DFT results

With HSE, we obtain for Be8P2Se5 in P42/nmc a theoretical bandgap energy of 1.72 eV.